Computed values

At the r2SCAN molecular dynamics level, the recoil ejection of H from the surface of H-terminated Si0.5Ge0.5(100)-(2×1) (one H per dimer atom) after addition of 1.6 HF per nm² (outward normal impulse on an outermost hydrogen atom bound to 1 surface germanium atom, recoil energy 3.326 eV, one trajectory in a 1.22 nm² simulation cell at 0 K) shows a normal translational energy E_n of H at time 2.26 fs of 2.31 eV, a normal translational energy E_n of H at time 5.24 fs of 1.02 eV, a normal translational energy E_n of H at time 9.7 fs of 0.46 eV and a normal translational energy E_n of H at time 16.01 fs of 0.23 eV. At the r2SCAN+rVV10 on r2SCAN geometries level, one impact of a neutral 15 eV Ar atom on initially clean buckled-dimer Si(100)-p(2×2) with 10.2 Cl atoms added per nm² (normal incidence, aimed 0.1 Å from the highest Si atom, on a line passing 1.85 Å from an Cl 1.0 Å above the top and 0.10 Å from an Si at the top, slab at 0 K, at the moment of greatest force on the projectile) (remark: not checked against measurements; one trajectory, not a mean) shows a potential energy change ΔE_pot from the resting slab and far-off projectile of 9.18 eV.